DFT results

- adsorbate-free Si(001)-(2×1) strained biaxially by −1.5% in the surface plane, reaction AsH3(g) → AsH2* + H* (dissociative adsorption) at the two atoms of one dimer (bare Si and bare Si), 2.29 nm² supercell: r2SCAN+rVV10 zero-point vibrational energy (ZPVE) correction to the barrier height, measured from the adsorbed state -0.08 eV, zero-point vibrational energy (ZPVE) correction to the TS energy, relative to the separated reactants -0.01 eV, ZPE contribution to the adsorption energy of the precursor state before reaction 0.07 eV, change in zero-point energy from the separated reactants to the product 0.07 eV
- α-cristobalite SiO2(101) with 4.9 Si-CH3 per nm², etch step (*O)3Si(CH3) + H2O(g) → (*O)3Si(OH) + CH4(g) (H2O replacing CH3), 1.63 nm² cell: r2SCAN+rVV10 ZPE correction to Ea (adsorbed state → TS) -0.10 eV, zero-point vibrational energy (ZPVE) contribution to the transition state energy relative to isolated reactants -0.01 eV, zero-point contribution to the adsorption energy of the reactant 0.09 eV, zero-point energy correction to the reaction energy from separated reactants to separated products 0.02 eV